PBE run on SrMnFe3As3 in P4/nmm finished: ΔH_f = -0.37 eV atom⁻¹
r2SCAN run on Hf3TaC4 in No. 166 finished: crystallographic density D_x = 13.11 g/cm3, E_coh per atom = 8.20 eV atom⁻¹, DOS at the Fermi level = 0.20 per eV per atom